First-principles data

Task: estimate the HSE06 on r2SCAN geometries result for As_Ga antisite at the As core of the Lomer edge dislocation in GaAs (F$\bar{4}$3m) (Burgers vector 1/2⟨110⟩, line along ⟨110⟩, glide plane (001), core structure: 5/7 ring, one defect per 16.0 Å of line) (remark: not checked against measurements; the crystal between the cell's cores is strongly sheared).
Answer: equilibrium charge state q at the dislocation core for E$_F$ = E$_{VBM}$ + 47% of E$_g$ 0.00 e, thermodynamically stable defect charge state in bulk, E$_F$ at 47% of the band gap above the VBM 1 e, +2/+1 charge-state transition energy in the bulk crystal, away from the dislocation, referenced to the bulk valence band edge 0.50 eV and +1/0 charge-state transition energy in the bulk crystal, away from the dislocation, referenced to the bulk valence band edge 0.86 eV

Q: What does DD-PBE0 on r2SCAN geometries give for an extra Ni atom in organosilicate glass (SiCOH) with one methyl group to three Si (Fermi level at mid-gap) (remark: not checked against measurements; the glass is a bond-switching model; a higher charge may be more stable)?
A: The energetically favoured charge state is 1 e.

Task: estimate the DD-PBE0 on r2SCAN geometries result for Y_i in amorphous AlN (Fermi level at the middle of the band gap) (remark: not checked against measurements; a learned potential made the glass).
Answer: energetically favoured charge state 1 e

Task: estimate the HSE06 on r2SCAN geometries result for an extra Sn atom in amorphous LaAlO3 (Fermi level at mid-gap) (remark: not checked against measurements; a learned potential made the glass).
Answer: energetically favoured charge state 2 e

Q: What does PBEsol on r2SCAN geometries give for Mo_i in amorphous SrTiO$_3$ (Fermi level at the middle of the band gap) (remark: not checked against measurements; a learned potential made the glass; this method may prefer other sites)?
A: The energetically favoured charge state is 4 e.

Task: estimate the DD-PBE0 on r2SCAN geometries result for Rh_i in amorphous Hf$_2$Si$_2$O$_5$N$_2$ (Fermi level at the middle of the band gap) (remark: not checked against measurements; a learned potential made the glass).
Answer: energetically favoured charge state 1 e

Q: What does DD-PBE0 on r2SCAN geometries give for Zn_i in amorphous Y$_2$O$_3$ (Fermi level at the middle of the band gap) (remark: not checked against measurements; a learned potential made the glass)?
A: The energetically favoured charge state is 2 e.

Task: estimate the HSE06 on r2SCAN geometries result for the In vacancy at the In core of the Lomer edge dislocation in InP (F-43m) (Burgers vector 1/2⟨110⟩, line along ⟨110⟩, glide plane (001), core structure: 5/7 ring, one defect per 16.7 Å of line) (remark: not checked against measurements; the crystal between the cell's cores is strongly sheared; a neighbour fills the vacancy at the core or in the bulk).
Answer: lowest-formation-energy charge state in the dislocation core, E$_F$ at midgap 1 e, ground-state charge of the defect in bulk material away from the dislocation, E$_F$ at the middle of the band gap 1 e, +3/+1 charge-state transition energy in the bulk crystal, away from the dislocation, referenced to the bulk valence band edge 0.39 eV and +1/-3 charge-state transition energy in the bulk crystal, away from the dislocation, referenced to the bulk valence band edge 1.08 eV

Q: What does r²SCAN give for La_i in amorphous MgAl$_2$O$_4$ (Fermi level at the middle of the band gap) (remark: not checked against measurements; a learned potential made the glass)?
A: The energetically favoured charge state is 3 e.

Task: estimate the HSE06 on r2SCAN geometries result for S_C at the Si-core 90° Shockley partial in the basal plane of SiC (P6$_3$mc) (4H polytype, Burgers vector 1/3⟨1-100⟩, line along ⟨11-20⟩, glide plane (0001), core structure: glide set, with the single-period reconstruction, one defect per 12.3 Å of line) (remark: not checked against measurements).
Answer: lowest-formation-energy charge state in the dislocation core, E$_F$ at midgap 2 e, ground-state charge of the defect in bulk material away from the dislocation, E$_F$ at the middle of the band gap 2 e, +2/+1 charge-state transition energy in the bulk crystal, away from the dislocation, referenced to the bulk valence band edge 2.59 eV and +1/0 charge-state transition energy in the bulk crystal, away from the dislocation, referenced to the bulk valence band edge 2.80 eV

Q: What does r2SCAN+rVV10 on r2SCAN geometries give for Mg_i in amorphous La$_2$O$_3$ (Fermi level at the middle of the band gap) (remark: not checked against measurements; a learned potential made the glass)?
A: The energetically favoured charge state is 2 e.

Q: What does HSE06 on r2SCAN geometries give for In_i in amorphous Y$_2$O$_3$ (Fermi level at the middle of the band gap) (remark: not checked against measurements; a learned potential made the glass)?
A: The energetically favoured charge state is 3 e.